Calculated properties

Within harmonic transition-state theory on r2SCAN+rVV10//rev-vdW-DF2, the elementary step SiBrI* + * → SiBr* + I* on Mo<sub>5</sub>Si<sub>3</sub>(110) with Si termination (remark: the same calculation in rev-vdW-DF2 missed its lab check on barriers) is found to have a log10 of the forward rate constant in s⁻¹ (200 °C) of 9.0, a log10 of the forward rate constant in s⁻¹ (300 °C) of 9.6, a log10 of the forward rate constant in s⁻¹ (400 °C) of 10.0 and a log10 of the backward rate constant in s⁻¹ (300 °C, per site at unit coverages) of 3.7. Within hybrid DFT (HSE06), (V_O + N) near the interface of amorphous SiO<sub>2</sub> with overlying monoclinic HfO<sub>2</sub>(001) (5.9 Å into the monoclinic HfO2 from interface 1) (remark: one site in one model; a nearby site is lower; a lower state of another sort isn't counted; not checked against measurements) is found to have a binding energy (positive if bound) relative to a free N atom (Fermi level at the VBM of monoclinic HfO2) of 4.63 eV. An added O atom (bonded to 1 O at 1.46 Å and 1 In at 2.21 Å with an angle of 104°; 3.2 Å into the amorphous InGaZnO4 from the interface) at interstitial O (charge 0; 3.2 Å into the amorphous InGaZnO4 from the interface) in a stack of amorphous SiO<sub>2</sub> on an amorphous InGaZnO<sub>4</sub> substrate was studied in HSE06 ΔSCF (remark: atoms' shifts narrowly missed their lab check; one small model of the interface; includes a wider rearrangement of the stack), where its core-level O 1s binding-energy shift (relative to the mean line inside the amorphous InGaZnO4 without the defect) equals 1.29 eV. Within PBEsol on r2SCAN geometries, Cd<sub>C</sub> in TiC (titanium monocarbide) [Fm-3m, cubic] (rich limits set by the pure elements or spontaneous vacancies, ignoring other compounds) (remark: not checked against measurements) is found to have a solution energy (Ti-rich, Cd from bulk Cd) of 4.80 eV and a solution energy (C-rich, Cd from bulk Cd) of 5.47 eV. Within rev-vdW-DF2, the reaction Ru(Me-amd)2(CO)2* → Ru(CH3NC(CH3)NCH2)(Me-amd)(CO)2* + H* on Ru(0001) precovered with 1.9 Me-amd per nm² (1.59 nm² cell, Me-amd: N,N'-dimethylacetamidinate) (remark: this method missed its lab check on clean surfaces' barriers; the clean surface was searched harder than the layer) is found to have an energy of the transition state less that on the clean surface, both relative to the gas of 1.29 eV. Within optB88-vdW//rev-vdW-DF2, SiH<sub>2</sub>Cl<sub>2</sub>* dissociation to SiH<sub>2</sub>Cl* and Cl* on C<sub>6</sub>H<sub>6</sub>-precovered (1.7 nm⁻²), Si-terminated C54-TiSi<sub>2</sub>(111) (1.82 nm² cell) (remark: the same calculation in rev-vdW-DF2 missed its lab check on clean surfaces' barriers; the saddle has no imaginary mode on a rigid slab; the clean surface's value is doubtful; the clean surface's cell may differ in width) is found to have an energy of the transition state less that on the clean surface, both relative to the gas of -0.34 eV. Within RPBE//rev-vdW-DF2, H2 adsorbed on Ir(111) precovered with 2.5 (Cp) per nm² (1.61 nm² cell) (remark: the same calculation in rev-vdW-DF2 missed its lab check on clean surfaces) is found to have an adsorption energy (negative if bound) of 0.01 eV. Within BEEF-vdW on rev-vdW-DF2 geometries, an ordered monolayer of the phosphonic acid C10H6F17O3P (R-PO(OH)2 → RPO3H* + ½ H2, R = 1H,1H,2H,2H-perfluorodecyl) on bare Re(0001) surface (remark: this kind of calculation missed its lab check) is found to have a packing density with the lowest energy per molecule (out of 2.54, 3.05 and 3.81) of 3.05 molecules/nm². a (001) superlattice of perovskite SrTiO3 and SrHfO3 (3 and 1 cation planes in turn, stress-free) was studied in r2SCAN+rVV10 (remark: not checked against measurements), where its energy relative to 0.75 perovskite SrTiO3 + 0.25 perovskite SrHfO3 equals 40.7 meV per formula unit. Within PBEsol on HSE06 geometries, F on C's site next to Ge on Si's site in 4H-SiC [P63mc] (4H polytype, charge 0, spin 1/2, on the hexagonal site of Si and the quasi-cubic site of C, about C1 symmetry, nucleus: C with 4 Si at 1.83 to 1.88 Å, 1.83 Å from the atom with the most spin) is found to have an isotropic ¹³C hyperfine coupling a of 23.6 MHz, an axial ¹³C hyperfine coupling b (A∥ = a + 2b) of 2.25 MHz and a net spin on the atom (in its Voronoi cell) of 0.033 electrons. EtOH adsorbed on hydroxylated monoclinic ZrO2(-111), with 2.3 terminal OH, 2.3 bridging OH and 2.3 H2O per nm² (coverage 0.75 per nm², intact) was studied in r2SCAN+rVV10 (remark: not checked against measurements), where its adsorption energy (negative if bound) equals -1.22 eV. Within r2SCAN+rVV10, Al_4 supported on non-terminated Si(100) with a p(2×2) buckled-dimer structure (lowest flat-lying form) is found to have a net Bader charge on the cluster of 3.93 e. Within r2SCAN-D4/SMD//B3LYP-D4, Si(GeH<sub>3</sub>)(OH)F–GeH<sub>3</sub> + H2O (aqueous Si–Ge cleavage, SiGe cluster model) (3 further explicit waters, in pure water, associative path) (remark: this method missed its lab check) is found to have a Gibbs energy of the product complex relative to the separated reactants (25 °C) of -84.5 kJ/mol. An O atom (bonded to 3 In and 1 Zn; 2.87 Å from the defect) at an O vacancy holding one H (charge +1; as H on metal; the missing O was bonded to 3 In and 1 Zn; nearest metals In at 2.3 Å, In at 2.4 Å, In at 2.4 Å, Zn at 2.7 Å and In at 2.9 Å) in a-InZnO (In:Zn = 2:1) was studied in DFT (r2SCAN) (remark: not checked against measurements; a learned potential made the glass; the structure isn't a minimum in HSE06; includes a lasting rearrangement of the glass; without the cell's charged background, about 0.2 eV higher per unit of positive charge; with the core hole its sign may differ), where its initial-state O 1s binding-energy shift (relative to its element's mean in the defect-free film) equals -0.32 eV and its initial-state O 1s binding-energy shift (relative to the same atom without the defect) equals -0.07 eV. A Ta<sub>Hf</sub>-Si<sub>Hf</sub> pair in ordered Hf<sub>0.5</sub>Zr<sub>0.5</sub>O<sub>2</sub> [Pc, monoclinic] (an ordered alloy, in its lowest form at each charge) was studied in DD-r2SCAN (remark: not checked against measurements), where its relaxation volume (charge -1, Fermi level at the valence band top) equals 2.2 Å³, its relaxation volume (charge -1, Fermi level at the conduction band bottom) equals 0.1 Å³, its slope of the formation energy with tensile biaxial strain in the (001) plane (charge -1, Fermi level at the valence band top) equals -162 meV/% and its slope of the formation energy with tensile strain under uniaxial stress along [100] (charge -1, Fermi level at the valence band top) equals -68 meV/%. Within HSE06 on r2SCAN geometries, a Zn atom (bonded to 4 O; 3.79 Å from the defect) at an O vacancy holding two H (charge 0; as two H on metals; the missing O was bonded to 1 In, 1 Ga and 2 Zn; nearest metals Zn at 1.9 Å, Zn at 2.0 Å, In at 2.2 Å, Ga at 2.3 Å and Ga at 3.6 Å) in a-InGaZnO (In:Ga:Zn = 1:4:1) (remark: such values missed their lab check; a learned potential made the glass; includes a lasting rearrangement of the glass) is found to have a quadrupole coupling C_Q of ⁶⁷Zn of 15.4 MHz. W substituting for Al at the coincidence interface of Al3Sc(111) with Ti(0001) (one solute atom per 0.87 nm², matched at 1:4 surface cells, rotated by 0°, Ti strained by -1.6% and -1.6%) was studied in RPBE (remark: the same calculation in r2SCAN missed its lab check; an idealized interface, with no sites tried inside the Ti; the conductor would break within itself first), where its Rice-Wang change in the work of separation per solute atom (negative if embrittling) (solute on the Al3Sc fracture surface) equals 0.16 eV. The reaction Si-O + CH3OH → Si-OCH3 + H-O of one molecule with one Si-O bond in a-Zn<sub>2</sub>SiO<sub>4</sub> (at one 1.65 Å bond picked as typical, with the attacked Si bonded to 4 O, and the leaving O to 1 Si and 2 Zn at angles of 90° and 161° to the bond) was studied in transition-state theory on r2SCAN+rVV10 (remark: not checked against measurements; a learned potential made the glass; other bonds change too; may be several orders of magnitude too high; the search is unsure in glasses with a metal; the attacked bond doesn't fully break; includes a lasting rearrangement of the glass; no tunnelling or back reaction), where its log10 of the rate per bond in s⁻¹ (in equilibrium with the gas at 1 bar, 25 °C) equals -39.7. the gas-phase reaction of Ir(hfac)(CO)<sub>2</sub> with CH<sub>4</sub> to give IrH(hfac)(CH<sub>3</sub>)(CO)<sub>2</sub> (hfac: hexafluoroacetylacetonate) was studied in ωB97X-D3(BJ), where its Hirshfeld charge on the Ir in the first reactant equals 0.10 e, its C-H distance (reacting bond in the second reactant) equals 1.10 Å, its C-H Mayer bond order (reacting bond in the second reactant) equals 1.00 and its Hirshfeld charge on the C in the second reactant equals -0.17 e. Within rev-vdW-DF2, the band of the skeletal bend at CH bonded to two C and Rh (mixed with the skeletal bend at Rh bonded to two C and 9 Rh; the highest in wavenumber of 3 such; one mode per cell) at the reacting site before the step C5H5* + H* → CpH (earlier: CpH dissociates at a bond to H) on bare Rh(111) (1.0 nm² cell) (remark: not checked against measurements) is found to have an infrared intensity (per cell, field normal to the surface) of 0.1 km/mol. Within hybrid DFT (HSE06), Pb<sub>Hf</sub> in 1T-hafnium disulphide [P-3m1, trigonal] (remark: spin-orbit coupling matters here, and is left out; a charge may not be stable) is found to have a transition level above valence band (-1/-2) of 0.95 eV and a transition level below conduction band (-1/-2) of 0.91 eV. Within HSE06//r2SCAN+rVV10, the removal of one surface atom as H2O(g) on hydroxylated α-Al2O3(1-102), with 4.1 terminal OH and 4.1 bridging OH per nm², after adsorbing 4.9 HCl per nm² (1.22 nm² cell) (remark: not checked against measurements; an upper bound; the starting surface has a lower form) is found to have a removal energy (at the easiest site found, with any ligands taken from the surface) of 0.90 eV. Within hybrid DFT (HSE06), a N<sub>C</sub>-B<sub>C</sub> pair in C (carbon) [Fd-3m, cubic] (charge -1, spin 1/2, about Cs symmetry) is found to have a net spin on all the B atoms of 0.00 electrons, a net spin on all the C atoms of 0.79 electrons and a net spin on all the N atoms of 0.21 electrons. An O atom (bonded to 1 In and 2 Ga; 3.50 Å from the defect) at interstitial H (charge +1; as a hydroxyl; nearest metals Ga at 2.4 Å, In at 2.6 Å, In at 2.7 Å, In at 2.9 Å and Ga at 3.1 Å) in a-InGaO (In:Ga = 1:2) was studied in DFT (r2SCAN) (remark: not checked against measurements; a learned potential made the glass; without the cell's charged background, about 0.2 eV higher per unit of positive charge; with the core hole its sign may differ), where its initial-state O 1s binding-energy shift (relative to its element's mean in the defect-free film) equals 0.07 eV and its initial-state O 1s binding-energy shift (relative to the same atom without the defect) equals 0.10 eV.